Calculated properties

Task: estimate the r2SCAN ΔSCF on HSE06 geometries result for a Si atom (bonded to 3 O at 1.62 to 1.67 Å and 1 Si at 2.39 Å; 1.3 Å from the defect's centre; 2.5 Å into the amorphous SiO2 from the Si/SiO2 interface at the channel's lower face) at an O vacancy (charge 0; 2.2 Å into the amorphous SiO2 from the Si/SiO2 interface at the channel's lower face) in a stack of HfO2/SiO2 on Si(001) (remark: atoms' shifts narrowly missed their lab check; one small model of the interface; the frozen core made Si's shifts 12% too large in test molecules).
Answer: core-level Si 2p binding-energy shift (relative to the same atom without the defect) -0.75 eV

Task: estimate the PBEsol ΔSCF on r2SCAN+rVV10 geometries result for an Al atom (bonded to 3 C) of gaseous triisopropylaluminium (Al(iPr)3) (free gas-phase molecule) (remark: its lab check passed, but lacked some of these elements).
Answer: core-level Al 2p3/2 binding-energy shift (relative to Al bonded to 3 Cl in gaseous AlCl3) -3.76 eV